Calculated properties

We ran PBEsol on the (0 0 1) face of Li2O [P42/mnm, no. 136] (thickness t = 13.8 Å) and found that its theoretical smallest direct gap is 3.202 eV.